monoclinic CaV2O6 (C2/m, #12) by r2SCAN+U => net magnetization 0.00 μ_B/atom
tetragonal ZrNi2Si2 (I4/mmm, #139) by r2SCAN meta-GGA => mass density 6.48 g/cm^3, E_hull (compound itself excluded from the hull) -43 meV/atom, cohesion energy 5.70 eV atom⁻¹, DOS(E_F) 0.51 per eV per atom
stannite Cu2CdSnS4 (I-42m, #121) by r2SCAN+rVV10 => mass density 4.83 g/cm^3, E_hull (compound itself excluded from the hull) 7 meV/atom, cohesion energy 3.70 eV atom⁻¹; vs lab value: density 4.778 g/cm³ (stannite, 300 K, X-ray)
Sr8As5I (I-4) by G0W0 from r2SCAN (with r2SCAN's spin-orbit coupling added) => calculated lowest direct G₀W₀ quasiparticle gap including SOC 2.39 eV, calculated E_g,dir − E_g (G0W0+SOC) 0.00 eV
tetragonal Mg4Ni (I4/m, #87) by r2SCAN meta-GGA => formation energy from the elements -0.05 eV atom⁻¹
SmHf2Rh3 (P4/mmm) by DFT (PBEsol) => mean surface energy of the equilibrium morphology 1.57 J m⁻², relative area of the most exposed facet family in the Wulff construction 30 %, flatness of the equilibrium crystal habit 1.153, degree of elongation of the equilibrium particle shape 1, Wadell sphericity of the Wulff polyhedron 0.93, formation energy ΔE_f for a 5 nm crystallite -0.574 eV atom⁻¹
orthorhombic Y2Co3Al9 (Cmcm, #63), (310) face, treated as non-magnetic by r2SCAN meta-GGA => surface energy γ 1.70 J m⁻²
orthorhombic Cu2BeGeS4 (Pmn21, #31), treated as non-magnetic by r2SCANh => mean atomic volume 17.1 Å³/atom
hexagonal Nb2AuAl3 (P63/mmc, #194) by r2SCAN meta-GGA => mass density 8.04 g/cm^3, E_hull (compound itself excluded from the hull) -86 meV/atom, cohesion energy 5.02 eV atom⁻¹, DOS(E_F) 0.28 per eV per atom
tetragonal Hg2CdZnS4 (I-42m, #121) by DD-r2SCANH with spin-orbit coupling => bandgap difference (lowest direct − fundamental, DD-r2SCANH) 0.00 eV
HfTiB4 (P6/mmm), (10-12) surface by r2SCAN meta-GGA => H2O adsorption energy ΔE_ads in the molecular state from r2SCAN -0.88 eV
Ti2Si2O7 (C2/m), (110) surface by the study of adsorption in HSE06+D4 (starting from r2SCAN's structures) => E_ads of CO (HSE06+D4) -0.61 eV
tetragonal Cu6SnWS8 (P-4m2, #115) by r2SCAN meta-GGA => formation energy from the elements -0.44 eV atom⁻¹
cubic Ta24W7Pt (Fm-3m, #225) by r2SCAN meta-GGA => mass density 17.46 g/cm^3, E_hull (compound itself excluded from the hull) 29 meV/atom, cohesion energy 7.98 eV atom⁻¹, DOS(E_F) 0.96 per eV per atom
monoclinic ordered Zr0.5Ti0.5S3 (Pm, #6) by r2SCAN+rVV10 => calculated smallest valence-to-conduction band separation at the same k-point 0.89 eV
monoclinic ErBiCl6 (C2, #5) by HSE06+D3 (remark: 4f levels left out) => calculated bandgap energy 5.04 eV
triclinic TiNbSbO6 (P-1, #2) by r2SCAN+U => calculated smallest valence-to-conduction band separation at the same k-point 2.68 eV
LaCo2As2 (I4/mmm) by r2SCAN, for its lowest face => E_surf 0.82 J m⁻², workfunction ϕ 3.93 eV
monoclinic Pr2Te4O11 (C2/c, #15) by HSE06 hybrid DFT (remark: 4f moments left out) => net magnetization 0.00 μ_B/atom
triclinic Co8GaO4(PO4)3F4 (P1, #1) by r2SCAN+U => mean atomic volume 11.2 Å³/atom
rhombohedral PbNb2O6 (R3m, #160) by r2SCAN meta-GGA => net magnetization 0.00 μ_B/atom
tetragonal Ba3Hf2O7 (I4/mmm, #139), (001) face by r2SCAN meta-GGA => surface energy γ 0.57 J m⁻²
Y3ScO (Pm-3m) by r2SCAN+rVV10 => formation energy from the elements -1.22 eV atom⁻¹
orthorhombic LiDy2Ir2 (Immm, #71), (112) face by r2SCAN meta-GGA => work function Φ 3.49 eV
tetragonal Cd2SbBr (I-42d, #122) by r2SCAN+rVV10 => mean atomic volume 34.2 Å³/atom
Sc3TeS (P21/m), (001) surface by r2SCAN meta-GGA => work function Φ 2.68 eV
SrAgP (P63/mmc) by HSE06 hybrid DFT => formation energy from the elements -0.84 eV atom⁻¹
tetragonal In2SnTe (I-42d, #122), (111) face by r2SCAN meta-GGA => surface energy γ 0.46 J m⁻²
tetragonal Ti2Ga2Al (P4/m, #83) by r2SCAN meta-GGA => formation energy from the elements -0.49 eV atom⁻¹
tetragonal BaTe3 (P-421m, #113) by DD-r2SCANH with spin-orbit coupling => bandgap difference (lowest direct − fundamental, DD-r2SCANH) 0.00 eV
orthorhombic KEr2CuSe4 (Cmcm, #63) by the study of doping limits (r2SCAN, against HSE06's band edges) => depth of the n-type pinning level below the bottom of the conduction band 0.52 eV, E_F − E_V at the p-type doping limit -0.32 eV
tetragonal RbCuTe2 (P4/nmm, #129), (112) face by r2SCAN+rVV10 => surface energy γ 0.37 J m⁻²